DFT results

Formula, Symmetry, System, Method, Remark, Result, experiment
Hf₂CrSi₂ (hafnium chromium silicide), P4/mbm, "(1 0 0) surface plane, film thickness 9.6 Å", DFT-PBEsol, -, density of states within about 0.2 eV of the Fermi level 0.617 states/eV per atom; spin polarisation near the Fermi level -26.56 %; largest spin moment on one atom 2.131 μB, -
SrHN, Cmcm, -, DFT (r2SCAN), -, theoretical widest gap near the Fermi level 1.678 eV; theoretical gap between filled and empty levels 1.678 eV, -
HfZr₄C₂N₃, I4mm, -, hybrid DFT (HSE06), -, density of states within about 0.4 eV of the Fermi level 0.214 states/eV per atom, -
Ba₂Au₃Ga₄Ge (barium gold gallium germanide), P4̄m2, "neutral Ge(Au) (4-fold site), 30-site supercell", vdW-DF-cx, -, density of states within about 0.4 eV of the Fermi level 0.454 states/eV per atom, -
Pd2Al, I4/mmm, "(110) surface, 14.5 Å film", hybrid DFT (HSE06), -, density of states within about 0.2 eV of the Fermi level 0.275 states/eV per atom, -
VIr₅ intermetallic, Cmmm, -, r2SCAN+SOC, doubtful: it includes the strain energy of another functional's geometry, energy of formation -0.35 eV per atom, -
NbW₃Se₆Te₂, Pm, "Mo(W) (site 1 of 3), substitution level 1/6", rMS-RPBEl, -, density of states within about 0.4 eV of the Fermi level 0.308 states/eV per atom, -
MnAu₂Zn intermetallic, Fm3̄m, "(1 1 0) surface plane, film thickness 8.9 Å", optPBE-vdW, -, work function 4.71 eV, -
CsAcSSe, R3m, "neutral H interstitial, 28-atom cell", DFT (r2SCAN), -, largest spin moment on one atom 0.201 μB, -
Hf₂ZrS₄Se₂, Cm, "two-dimensional crystal, 1 layer thick", r2SCAN+D3(BJ), -, hole mass (harmonic mean over directions) 0.240 m_e, -
PtSSe, -, sheet, DFT (r2SCAN), doubtful, electron affinity 4.86 eV, -
FePt5Zn4, P4/mmm, "(110) surface, 6.0 Å film", HISS, -, largest spin moment on one atom 3.614 μB, -
rhombohedral Sb2Te3, R-3m, "Se substituting for Sb, 1 in 14", HSE06+D3(BJ), -, theoretical widest gap near the Fermi level 0.253 eV; theoretical gap between filled and empty levels 0.000 eV, "undoped Sb2Te3 (tetradymite, R-3m): band gap = 0.3 eV (298 K)"
Ta₃W intermetallic, R3̄m, -, TM, -, density of states within about 0.2 eV of the Fermi level 1.037 states/eV per atom; mean Fermi velocity 5.709 10⁵ m/s, -
Fe₄Pt₄Ni₅ intermetallic, I4/m, -, DFT-PBEsol, -, volume 12.3 Å³ per atom, -
Tl₃CoCl₅ (thallium cobalt chloride), I4/mcm, "neutral V(Tl) (10-fold site), 36-site supercell", ωB97X, doubtful: the cell's symmetry or starting geometry may have kept it from a lower structure, theoretical widest gap near the Fermi level 4.259 eV; largest spin moment on one atom 2.620 μB, -
PdCuGaO4, Imma, "Sn substituting for Pd, 1 in 4", mBEEF, doubtful: it includes the strain energy of another functional's geometry, substitution energy -2.67 eV, -
SrZnB2O5, C2, "neutral B vacancy, 27-atom cell", DD-RSH-CAM, doubtful, theoretical widest gap near the Fermi level 5.598 eV, -
Ba₂GeO₂Te₂, P2₁/m, "(0 1 0) surface plane, film thickness 15.9 Å", DFT-PBEsol, -, surface energy 0.34 J/m², -
ordered LaRuSn₀.₂₅Ge₀.₂₅Si₀.₅, I4mm, -, MACE-MPA-0 (machine-learned potential), -, bulk modulus 55 GPa, -
Ag2SiSeTe2, Cmc21, "(010) surface, 7.4 Å film", hybrid DFT (HSE06), -, theoretical band gap 1.89 eV, -
Ba₂InPbP (barium indium lead phosphide), P2₁/m, "(0 1 0) surface plane, film thickness 7.1 Å", DFT-PBEsol, -, density of states within about 0.2 eV of the Fermi level 0.812 states/eV per atom, -
BaPtZn₄ intermetallic, Pmma, "neutral V(Ba), 24-atom cell, μi = μi(pure element)", DFT-PBEsol, -, defect formation energy 2.91 eV, -
D03 Cu₃Al, -, "Li(Al), substitution level 1/8", DFT (r2SCAN), doubtful, substitution energy 0.62 eV, -
ZrNi₃Ge₂Si₂, Pm, "neutral Si(Ge) (6-fold site), 32-atom cell, μi = μi(pure element)", DFT (LDA), doubtful: it includes the strain energy of another functional's geometry, defect formation energy -0.52 eV, -
CaMnF₆ (calcium manganese fluoride), C2/m, -, DFT (r2SCAN), -, largest spin moment on one atom 2.562 μB, -
Na₂TlAs (sodium thallium arsenide), P2₁/m, "(0 1 0) surface plane, film thickness 4.5 Å", hybrid DFT (HSE06), -, theoretical smallest direct gap 1.010 eV, -
In2GaAlN4, P-42m, "Sn substituting for Ga, 1 in 4", hybrid DFT (HSE06), doubtful: it includes the strain energy of another functional's geometry, substitution energy 2.29 eV, -
TiAl₇ intermetallic, C2/m, -, hybrid DFT (HSE06), -, density of states within about 0.4 eV of the Fermi level 0.400 states/eV per atom, -
BaSnPbTe₃ (barium tin lead telluride), C2/m, -, PET-MAD-S 1.6 (machine-learned potential), -, transverse speed of sound in a polycrystal 1.779 km/s; elastic Debye temperature 176.9 K, -
Ca₆Si₂NF, Fm3̄m, -, PET-MAD-S 1.6 (machine-learned potential), -, Poisson's ratio (Hill average) 0.152; longitudinal speed of sound in a polycrystal 6.644 km/s; transverse speed of sound in a polycrystal 4.256 km/s; elastic Debye temperature 499.9 K, -
Hf₂CoCu₃Al₂ intermetallic, P3m1, "Cd(Cu) (next to 3 Al, 3 Co, 1 Cu and 4 Hf), substitution level 1/12", DFT (r2SCAN), -, lattice constant a 4.157 Å; lattice constant c 8.033 Å; mean distance from the doped site to its 11 nearest neighbours 2.757 Å; change in volume per atom 1.941 %, -